Simulation summary

LiNbO3-type LiTaO3
functional: DFT-PBE
calculated smallest direct gap: 3.722 eV
lab value: smallest direct gap = 4.9 eV (298 K)

BiAgO2 in P63/mmc
functional: PW91
calculated smallest direct gap: 1.675 eV